First-principles data

At the r²SCAN level, V5As3 [I4/mcm] shows a states at the Fermi level of 0.65 per eV per atom.